Simulation summary

| Compound | System | Functional | Remark | Formation energy E_f [eV] |
|---|---|---|---|---|
| double perovskite Ca2FeSbO6 | neutral missing Ca atom (V(Ca)), 40-atom cell, from the pure elements | DFT-PBEsol | not the ground state | 7.36 |